Computed values

r²SCAN+rVV10 run on Co adatom on a free-standing 1H-WSe2 monolayer with two neighbouring V_Se2 column vacancies, top and bottom Se missing in each, where it lands, in a periodic sheet of 77 atoms finished: highest filled level relative to the vacuum (on the atom's side) = -5.10 eV, lowest empty level relative to the vacuum (on the atom's side) = -4.51 eV
HSE06+rVV10 on r²SCAN+rVV10 geometries run on one cobalt atom on an unsupported 1T-HfSe2 monolayer with two selenium vacancies, one on each side, at the closest possible distance, where it lands, in a periodic sheet of 46 atoms (remark: the spin state depends on the k-mesh) finished: highest filled level relative to the vacuum (on the atom's side) = -5.06 eV, lowest empty level relative to the vacuum (on the atom's side) = -4.72 eV
HSE06+rVV10 on r²SCAN+rVV10 geometries run on single Sb atom on freestanding monolayer h-BN with a divacancy, where it lands, in a periodic sheet of 70 atoms finished: highest filled level relative to the vacuum (on the atom's side) = -4.98 eV, lowest empty level relative to the vacuum (on the atom's side) = -3.18 eV
r²SCAN+rVV10 run on one Ru atom on free-standing monolayer 1H-WSe2 with O in place of one Se of the upper face, where it lands from above, in a periodic sheet of 81 atoms finished: highest filled level relative to the vacuum (on the atom's side) = -4.66 eV, lowest empty level relative to the vacuum (on the atom's side) = -3.74 eV
r²SCAN+rVV10 run on Zr (single atom) / free-standing pristine 1L 1H-MoS2, where it lands, in a periodic sheet of 81 atoms finished: highest filled level relative to the vacuum (on the atom's side) = -4.49 eV, lowest empty level relative to the vacuum (on the atom's side) = -3.84 eV
HSE06+rVV10 on r²SCAN+rVV10 geometries run on Sb single atom on defective free-standing 1H-MoSe2 monolayer with a four-atom vacancy (1 Mo + 3 neighbouring Se) cut from the upper side, where it lands from above, in a periodic sheet of 77 atoms finished: highest filled level relative to the vacuum (on the atom's side) = -5.52 eV, lowest empty level relative to the vacuum (on the atom's side) = -4.59 eV
HSE06+rVV10 on r²SCAN+rVV10 geometries run on one V atom on free-standing pristine hexagonal bilayer SiO2, where it lands, in a periodic sheet of 84 atoms finished: highest filled level relative to the vacuum (on the atom's side) = -3.67 eV, lowest empty level relative to the vacuum (on the atom's side) = -2.56 eV
HSE06+rVV10 on r²SCAN+rVV10 geometries run on one tantalum atom on a free-standing, defect-free hexagonal BN monolayer, where it lands, in a periodic sheet of 72 atoms finished: highest filled level relative to the vacuum (on the atom's side) = -3.83 eV, lowest empty level relative to the vacuum (on the atom's side) = -2.11 eV
r²SCAN+rVV10 run on Zn single atom + V_Se(top) in free-standing GaSe monolayer, where it lands from above, in a periodic sheet of 63 atoms finished: highest filled level relative to the vacuum (on the atom's side) = -5.66 eV, lowest empty level relative to the vacuum (on the atom's side) = -4.01 eV
HSE06+rVV10 on r²SCAN+rVV10 geometries run on Li adatom on a free-standing 1T-ZrS2 monolayer containing a single top-layer S vacancy, where it lands from above, in a periodic sheet of 47 atoms (remark: the spin state depends on the k-mesh) finished: highest filled level relative to the vacuum (on the atom's side) = -4.85 eV, lowest empty level relative to the vacuum (on the atom's side) = -4.56 eV
r²SCAN+rVV10 run on isolated Pt atom on suspended defect-free single-layer h-BN, strained 2% biaxially in tension, where it lands, in a periodic sheet of 72 atoms finished: highest filled level relative to the vacuum (on the atom's side) = -5.47 eV, lowest empty level relative to the vacuum (on the atom's side) = -3.32 eV
HSE06+rVV10 on r²SCAN+rVV10 geometries run on Fe adatom on suspended single-layer 1H-MoS2 with a single Nb_Mo substitution, where it lands, in a periodic sheet of 81 atoms finished: highest filled level relative to the vacuum (on the atom's side) = -5.60 eV, lowest empty level relative to the vacuum (on the atom's side) = -3.91 eV